Q: What does band alignment in G0W0 (on r2SCAN's bands) give for the (0 0 1) surface plane of monoclinic Mo2O4(P2O7) in P21/m, #11?
A: The G₀W₀ ionisation potential (IP) is 10.21 eV and the electron affinity χ of the lowest-energy surface from G_0W_0 is 5.66 eV.